Computed values

ordered Pb2Si0.5Ge0.5 [No. 123], (101) slab, 16.6 Å film / PBE / workfunction 3.7 eV
Bi3SbSe3Te3 [No. 6], ultrathin sheet, 1 layer / PBEsol+D3(BJ) / electron affinity (EA) 4.8 eV